Simulation summary

Q: What does r2SCAN+rVV10 give for C<sub>15</sub>H<sub>18</sub>N<sub>2</sub>O<sub>2</sub> in P1?
A: The hole effective mass at 18° from the normal to the ac plane is 11 m_e and the hole mass 9° off the a-axis is 16 m_e.

Task: estimate the r2SCAN+rVV10 result for C8H18Cl4N2O4Pt in P21/c.
Answer: nitrogen 2p occupation number per atom 3.4, occupied N 2p band center relative to the valence band maximum -8.32 eV, hydrogen 1s occupation number per atom 0.6, occupied H 1s band center relative to the valence band maximum -6.41 eV, platinum 5d occupation number per atom 8.6 and occupied Pt 5d band center relative to the valence band maximum -1.57 eV

Task: estimate the r2SCAN meta-GGA result for CaZn<sub>5</sub>Ga<sub>7</sub> in Imm2.
Answer: interband contribution to ε<sub>2</sub> at 0.5 eV 233, interband contribution to ε<sub>2</sub> at 0.75 eV 137, interband contribution to ε<sub>2</sub> at 1 eV 105, interband contribution to ε<sub>2</sub> at 1.25 eV 64, interband contribution to ε<sub>2</sub> at 1.5 eV 44 and interband contribution to ε<sub>2</sub> at 2 eV 28

Task: estimate the r2SCAN+rVV10 result for Pb<sub>2</sub>CdUS<sub>6</sub> in R3.
Answer: uranium 5f occupation number per atom 2.8, occupied U 5f band center relative to the valence band maximum -1.08 eV, sulfur 3p occupation number per atom 4.6 and occupied S 3p band center relative to the valence band maximum -1.79 eV

Q: What does r2SCAN meta-GGA give for ScCrIr<sub>2</sub>Sb<sub>2</sub> in Pmn2<sub>1</sub>?
A: The average volume of scandium atoms by Bader partitioning is 10.8 Å3, the average volume of chromium atoms by Bader partitioning is 12.1 Å3, the average volume of iridium atoms by Bader partitioning is 24.8 Å3 and the average volume of antimony atoms by Bader partitioning is 23.2 Å3.

Q: What does r2SCAN meta-GGA give for Y<sub>2</sub>PdSi<sub>3</sub> in Fmmm?
A: The reflectivity at 450 nm is 43 %, the reflectivity at 550 nm is 48 %, the reflectivity at 633 nm is 48 % and the reflectivity at 650 nm is 48 %.

Q: What does r2SCAN meta-GGA give for SrMg2MnSe4 in Cmcm (remark: elastically unstable)?
A: The density ρ is 4.45 g/cm³.

Q: What does r2SCAN+rVV10 give for C<sub>6</sub>H<sub>5</sub>Ag<sub>2</sub>ClO<sub>5</sub>S in P2<sub>1</sub>/c?
A: The average electron effective mass is 6.80 m_e.

Q: What does r2SCAN+rVV10 give for K2ScCrSe4 in P2/m?
A: The net magnetic moment μ is 0.00 μ_B/atom.

Task: estimate the r2SCAN meta-GGA result for Ca<sub>2</sub>Rh<sub>2</sub>Cd in Immm.
Answer: atomic volume 21.5 Å³/atom

Task: estimate the r2SCAN meta-GGA result for ZrIr<sub>6</sub>Zn<sub>5</sub> in Cmmm.
Answer: Fermi-level density of states 0.38 per eV per atom

Task: estimate the r2SCAN meta-GGA result for CaYAgZn in P4mm.
Answer: L* 74, a* (CIELAB colour) 2, yellowness (b*) 8 and chroma C* 8